- Ti4Mo2Mn7 in R-3m, double counting: fixed, bands: pbesol, kelvin: 600: PBEsol+DMFT at 600 K with a fixed double counting, paramagnetic paramagnet's gap by DMFT 0.0 eV, mass enhancement by DMFT 1.81, electronic heat capacity coefficient γ by DMFT, per formula unit 110.9 mJ/(mol K²), paramagnet's largest lasting local moment along one axis by DMFT 0.89 μB, largest instantaneous local moment along one axis by DMFT 2.28 μB
- Cu3SiO4 in I-42m: r2SCAN+U net moment per magnetic atom with spins free to turn 0.00 μB
- BaMnSc2S5 in Cmcm: r2SCAN+U+rVV10 formation energy -2.05 eV/atom
- TaRe4C5 in Amm2, (001)-oriented surface: r²SCAN surface energy 3.27 J/m2
- Mn2Ni in Pnma: r²SCAN gain of a spin spiral over the lowest collinear order 0.0 meV per magnetic atom, share of a twist's cost that competing couplings take away 100 %, angle from collinear of the spiral's nearest spins that turn 0.00 °, twist of the spin spiral 0 ° per nm
- Ce2Co3Al in R-3m, element: H: r²SCAN computed band gap once filled with H 0.00 eV
- BaSr2MnPHF4 in R3m: r²SCAN volume 18.2 Å³/atom
- Fe4Co8Al3P in Pm-3m: r²SCAN largest atomic moment 3.06 μB, magnetisation 1.43 T, size of the spin polarisation at Fermi level 100 %, lead of parallel spins over the best other order 132 meV per magnetic atom